At the r²SCAN level, Lu4SnTe4 [C2/m] shows an average nearest-neighbor distance at the 6-coordinate Lu site of 3.040 Å.

According to PBEsol, Lu4GeAsSe2 [P2/m] has an average nearest-neighbor distance at the 6-coordinate Lu site of 2.812 Å.

At the HSE06 level, Ca2LuO6Ru [C2/m] shows an average nearest-neighbor distance at the 6-coordinate Lu site of 2.185 Å.